Simulation summary

Compound, System, Theory, Remark, Result
"COH* dissociation to CO* + H* on the (110) face of the γ phase of TiAl, Al-terminated", -, RPBE//rev-vdW-DF2, -, activation barrier from the adsorbed reactant 0.81 eV
MoOF* → MoF* + O* on Mo(110) precovered with 6.2 O/nm², 1.12 nm² cell, harmonic transition-state theory on rev-vdW-DF2, "this method missed its lab check on clean surfaces' barriers; the layer rearranges into a higher form than its reference, and a lower one may exist; may be too fast, as any rise to the separated fragments isn't counted", log10 of the forward rate constant in s⁻¹ (200 °C) 5.7; log10 of the forward rate constant in s⁻¹ (300 °C) 6.9; log10 of the forward rate constant in s⁻¹ (400 °C) 7.8